Q: What does r2SCAN+U give for AgV2(PO4)(P2O7) (C2/c)?
A: The Bader partial charge averaged over Ag sites is 0.77 e, the Bader partial charge averaged over V sites is 2.06 e, the Bader partial charge averaged over P sites is 3.89 e and the Bader partial charge averaged over O sites is -1.50 e.

Task: estimate the r2SCAN+U result for CrTiV2O6 (R3).
Answer: Bader partial charge averaged over Cr sites 1.84 e, Bader partial charge averaged over Ti sites 2.31 e, Bader partial charge averaged over V sites 1.80 e and Bader partial charge averaged over O sites -1.29 e

Q: What does DFT-r2SCAN give for Zr8Pd3In (P4/mmm)?
A: The Bader partial charge averaged over Pd sites is -1.56 e and the Bader partial charge averaged over In sites is -1.05 e.

Task: estimate the r2SCAN+rVV10 result for La4IrTe3 (P2/c).
Answer: Bader partial charge averaged over La sites 1.53 e, Bader partial charge averaged over Ir sites -2.20 e and Bader partial charge averaged over Te sites -1.31 e